Calculated properties

At the r²SCAN level, Ba3H4 [P63/mcm] (remark: the magnetic order is undecided) shows a net magnetic moment of 0.22 μB per atom. At the HSE level, Ba2F17MoO4V3 [P1] shows a net magnetic moment of 0.00 μB per atom. At the r2SCAN+rVV10 level, As2AuPaTh2 [P-3m1] (remark: the magnetic order is undecided) shows a net magnetic moment of 0.00 μB per atom. At the r2SCAN+rVV10 level, Mg2NiP2 [I-4m2] shows a net magnetic moment of 0.00 μB per atom.